Simulation summary

At the derived from HSE06 and from an estimate of the branch point (r²SCAN+rVV10) level, ZnGaPS in R3m, #160 shows a shifted charge neutrality level (CNL) relative to the CBM of -1.752 eV.

According to r²SCAN with HSE06 band edges, WSi₃ deposited on a-HfSiO₄ (remark: a learned potential made the glass; doubtful) has an EF − Ev at the interface of 4.40 eV.

According to r²SCAN+rVV10 with HSE06 band edges, Fm-3m Au(110) on I4/mcm BaTe₂(112) (remark: this method failed a lab check: a barrier's change between two metals on one substrate) has an Ec − EF at the interface of 0.790 eV and an EF − Ev at the interface of 0.290 eV.

According to r²SCAN+rVV10, an I-4 Ni₃P(110)/I4/mmm WSi₂(001) junction has a W_sep of 3.17 J m⁻², a closest atomic contact across the interface of 2.17 angstrom and a contact potential difference Φ(Ni₃P) − Φ(WSi₂) of 0.252 eV.

According to r²SCAN+rVV10 with HSE06 band edges, Au(111)/polar orthorhombic hafnia-structured ZrO₂(110) has an Ec − EF at the interface of 2.94 eV. In the lab, Au on ZrO2 shows a Schottky barrier for electrons of 3.5 eV (ALD film on (100) Si, internal photoemission).

At the r²SCAN+rVV10 level, a P6/mmm MgB₂(0001)/P-3m1 SnSe₂(0001) junction, lattice match 2 (remark: this method failed a lab check: work of separation) shows a W_sep of 2.05 J m⁻².

According to HSE06+SOC, GaSb/Ga₀.₀₆₂₅Al₀.₉₃₇₅Sb on a (001) In₀.₀₆₂₅Al₀.₉₃₇₅Sb substrate has a conduction band step from GaSb to Ga0.0625Al0.9375Sb of 0.556 eV, a valence band step from Ga0.0625Al0.9375Sb to GaSb of 0.482 eV, a calculated bandgap of GaSb of 0.417 eV and a calculated bandgap of Ga0.0625Al0.9375Sb of 1.45 eV.

According to HSE06 with r²SCAN's spin-orbit shift, GaTe on PtTe2 has a calculated bandgap of PtTe₂ of 0.646 eV and a calculated bandgap of GaTe of 2.11 eV.